Computed values

* AgCoTiS4 (Imma): r²SCAN net magnetic moment 0.00 μB/atom
* Cu3GeO5 (P-1): r²SCAN net magnetic moment 0.11 μB/atom
* CsTi2AsTe2 (P4/mmm): r²SCAN (remark: the magnetic order is undecided) net magnetic moment 0.33 μB/atom
* ZrCl3 (P63/m): r2SCAN+D4 net magnetic moment 0.00 μB/atom
* TlScTe2 (R-3m): r²SCAN net magnetic moment 0.00 μB/atom
* K2HgSn (Cmcm): r2SCAN+rVV10 net magnetic moment 0.00 μB/atom
* PrIrGe (Pnma): GGA-PBE (remark: 4f moments left out) net magnetic moment 0.00 μB/atom
* KTcO(PO4) (C2/c): r²SCAN net magnetic moment 0.38 μB/atom
* TbMn6GaGe5 (P-6m2): r²SCAN (remark: 4f moments left out) net magnetic moment 0.00 μB/atom
* BaCrO3 (I4/mcm): r²SCAN net magnetic moment 0.00 μB/atom
* SrSb (P63/mmc): r²SCAN net magnetic moment 0.00 μB/atom
* K2CuNbSe4 (Fddd): r2SCAN+rVV10 net magnetic moment 0.00 μB/atom
* CrRu3Si3Te (R3): r²SCAN net magnetic moment 0.00 μB/atom
* TlAgS (P2_1/m): optB86b-vdW net magnetic moment 0.00 μB/atom
* Sc5Ta4N6 (P-3m1): r²SCAN net magnetic moment 0.00 μB/atom
* RbSrTiNbO6 (Pm): r²SCAN net magnetic moment 0.00 μB/atom
* Na3NbO4 (Fmm2): r²SCAN net magnetic moment 0.00 μB/atom
* SrCdSnO4 (P2_1/c): r²SCAN net magnetic moment 0.00 μB/atom
* BeNiF5 (P4/n): r²SCAN net magnetic moment 0.00 μB/atom
* Na3RhH6 (P2_1/c): r²SCAN net magnetic moment 0.00 μB/atom
* AgCd2InSe4 (P-42c): r2SCAN+rVV10 net magnetic moment 0.00 μB/atom
* Rb2MgNiF6 (P4/mmm): r2SCAN+U net magnetic moment 0.00 μB/atom
* SrIrO4 (P2/c): r²SCAN net magnetic moment 0.00 μB/atom
* Ra2PbO4 (Pnma): r²SCAN net magnetic moment 0.00 μB/atom
* Na3Mn5O10 (C2/m): r2SCAN+U net magnetic moment 0.00 μB/atom
* YbCuBi (P6_3/mmc): r²SCAN net magnetic moment 0.00 μB/atom
* Lu3InSe6 (P21/m): r2SCAN+rVV10 net magnetic moment 0.00 μB/atom
* AgSbO3 (C2/m): r²SCAN net magnetic moment 0.00 μB/atom
* MgPd2Cd (I4/mmm): r²SCAN net magnetic moment 0.00 μB/atom
* CsHgI3 (P4332): GGA-PBE net magnetic moment 0.00 μB/atom
* MgAuSb (F-43m): r²SCAN net magnetic moment 0.00 μB/atom
* MnRe2O8 (P-3m1): r²SCAN net magnetic moment 0.00 μB/atom